Simulation summary

Within PBEsol, SrPbSn2O6 [#121] (+1.5% biaxial strain in the (100) plane) is found to have a mean atomic volume of 13.6 Å³/atom.

Fr3HF2 [#164] was studied in r²SCAN, where its E_form equals -1.91 eV per atom.

Within SevenNet-0 (machine-learned potential), InHF2 [#194] is found to have a mean atomic volume of 19.8 Å³/atom.

Within sX-LDA, Ag3TeS3F [#160] is found to have a calculated bandgap of 2.22 eV.

TiMnGaC [#187] was studied in r²SCAN, where its magnetization M equals 0.40 μB per atom.

Within r2SCAN+D3(BJ), copper indium telluride [#6] is found to have a frequency of the lowest Γ-point optical mode (negative values denote imaginary frequencies) of 16.98 cm^-1.

Within SOGGA, Li2RaGeSe4 [#121] (-2.4% uniaxial strain along [100]) is found to have a hole effective mass (harmonic mean over directions) of 0.746 m₀, an energy difference ΔE with respect to the unstrained lattice of 2.106 meV atom⁻¹ and a uniaxial stress (tension positive) of -1.074 GPa.

ZrAu5Ag2 [#139] was studied in MACE-MPA-0 (machine-learned potential), where its mean atomic volume equals 18.5 Å³/atom.